Calculated properties

Within HSE, a neutral Ti-site vacancy (VTi) in tetragonal Mg6YTi (space group P4/mmm) (32-site supercell) is found to have a density of states within about 0.4 eV of the Fermi level of 0.443 states/eV per atom, a spin polarisation near the Fermi level of -13.38 %, a net spin moment of the cell of 8.646 μB and a largest spin moment on one atom of 1.970 μB.
Substitutional Fe on the Zn site (FeZn) in tetragonal Cu2ZnGaTe4 (space group I-42m) (substitution level 1/4) was studied in GGA-PBEsol, where its density of states within about 0.4 eV of the Fermi level equals 0.446 states/eV per atom, its spin polarisation near the Fermi level equals -0.39 %, its net spin moment of the cell equals 2.764 μB and its largest spin moment on one atom equals 2.817 μB.
MoVSe4 (space group Pmma) was studied in rev-vdW-DF2, where its density of states within about 0.4 eV of the Fermi level equals 0.610 states/eV per atom.
Substitutional Zn on the Pd site (ZnPd) (site 5 of 5) in tetragonal MnPd12Au3 (space group P4/mmm) (substitution level 1/24) was studied in r²SCAN+rVV10, where its density of states within about 0.4 eV of the Fermi level equals 0.925 states/eV per atom, its spin polarisation near the Fermi level equals -7.44 % and its largest spin moment on one atom equals 4.262 μB.